Calculated properties

Compound, Space group, System, Theory, Result
Ni5GeS2, "I4/mmm, no. 139", "Br atom occupying a S lattice site, 1 in 8", HSE06, maximum local spin moment 0.022 μ_B
In4CuAu, "P4/mmm, no. 123", "neutral missing Au atom, 24-atom cell", HSE06, electronic density of states near the Fermi level (within about 0.4 eV) 0.310 states/eV per atom